LuAlSi in Cmcm by r2SCAN -> density 6.94 g/cm³, energy above competing phases -7 meV/atom, cohesive energy 4.82 eV/atom, states at Fermi level 0.26 per eV per atom